Computed values

Nb2W2Mo3 (space group C2/m), (001) surface, 7.0 Å film by DFT-HSE06 → work function Φ 3.8 eV
orthorhombic WIrCo$_2$(010) (space group Cmcm), d$_{slab}$ = 8.9 Å by DFT-PBEsol → work function Φ 5.2 eV
orthorhombic BaIrAs$_2$(001) (space group Cmcm), d$_{slab}$ = 9.0 Å by r2SCAN+D3(BJ) → work function Φ 3.3 eV
monoclinic PdAu$_3$In$_2$(100) (space group C2/m), d$_{slab}$ = 5.9 Å by BEEF-vdW (remark: doubtful: the k-mesh, or the interpolation on it, may be too coarse) → work function Φ 4.6 eV
LuWO4 (space group P2/c), (010) surface, 5.5 Å film by DFT-r2SCAN → work function Φ 3.6 eV
tetragonal ZrRuPdGa(100) (space group I-4m2), d$_{slab}$ = 8.4 Å by HSEsol → work function Φ 4.0 eV
monoclinic NbPt$_2$Pd$_6$(001) (space group C2/m), d$_{slab}$ = 17.7 Å by DFT-HSE06 → work function Φ 4.9 eV
CrCo2 (space group Cmcm), (001) surface, 9.8 Å film by DFT-r2SCAN (remark: doubtful) → work function Φ 4.6 eV
orthorhombic Ir$_6$Zn$_5$Ge(010) (space group Cmmm), d$_{slab}$ = 19.1 Å by DFT-HSE06 → work function Φ 4.9 eV
orthorhombic HfTi$_2$C(100) (space group Cmmm), d$_{slab}$ = 9.2 Å by BLYP → work function Φ 3.2 eV
PtPd2Cu (space group Cmcm), (001) surface, 3.8 Å film by DFT-PBEsol → work function Φ 5.3 eV
ZrTi4 (space group I4/m), (110) surface, 13.9 Å film by optB88-vdW → work function Φ 2.8 eV